First-principles data

hcp Tb (space group P63/mmc) by revTPSS (remark: 4f moments left out) → spin moment of Tb 0.00 μB [lab value: ordered moment = 9.5 μB (hcp, for Tb, neutron diffraction)]